First-principles data

Compound & System & Functional & Remark & Result \\
\hline
NH-terminated TiN(111), with NH occupying all the next-layer N sites & band of the bend of NH bonded to three Ti (the 3rd highest in wavenumber of 3 such; 11 modes per cell), 0.9 nm² cell & r2SCAN+rVV10 & such values missed their lab check in r2SCAN+rVV10; an idealized termination & intensity-weighted harmonic frequency ΣI_iω_i/ΣI_i 510 cm^-1; ω$_{harm}$ (D in place of H) 354 cm^-1 \\
short-circuited TiN(111)/Hf$_{0.5}$Zr$_{0.5}$O$_2$(001)/TiN(111) capacitor with a polar Pca2_1 film and N-terminated electrodes & 8 cation planes thick, ordered alloy, rock-salt TiN strained to fit the film, abrupt single-domain model, polarization counted from cubic fluorite, with 1/2 O added and 1/2 H added for each outermost cation at its top interface, polarized away from the top interface & PBEsol on r2SCAN+rVV10 geometries & not checked against measurements; an electrode reconstructed; an electrode reconstructed in the reference capacitor & change in the top electron barrier on going from the stoichiometric to the off-stoichiometric interface 0.52 eV \\
monatomic hydrogen adsorbed on the (211) facet of Rh after adsorption of ethyl-Cp groups to an areal density of 2.2 nm⁻² & 1.78 nm² cell & rev-vdW-DF2 & this method missed its lab check on clean surfaces; the search may have missed a lower arrangement of the layer & formation energy referenced to gas-phase H$_2$ -0.50 eV \\
amorphous In-Ga-Zn-O (In:Ga:Zn = 4:1:1) & O atom (bonded to 1 In and 2 Zn; 2.96 Å from the defect) at an O vacancy holding one H (charge -1; as H on metal; the missing O was bonded to 3 In and 1 Zn; nearest metals In at 1.9 Å, Zn at 2.2 Å, In at 2.3 Å, In at 2.5 Å and Ga at 3.2 Å) & r²SCAN & such values missed their lab check; a learned potential made the glass; it may ionize in a larger cell; metals trap two of the electrons, and in HSE06 such forms are almost never as stable as charge +1 & ¹⁷O QCC (C_Q) 4.54 MHz; EFG asymmetry parameter η 0.40 \\